DFT results

Crystal; experimental value; Method; Optical dielectric constant; Lowest optic-mode frequency ω_opt,min [cm⁻¹]; Highest optical phonon frequency for q → 0 including the nonanalytic term [cm⁻¹]; Maximum refractive index n over all polarization directions; Maximum principal value of the titanium Born effective charge tensor [e]
bronze-phase TiO2; TiO2 (rutile, P42/mnm): electronic permittivity = 7.37 (weighted mean over directions); r²SCAN; 5.53; 126; 1032; 2.38; 6.61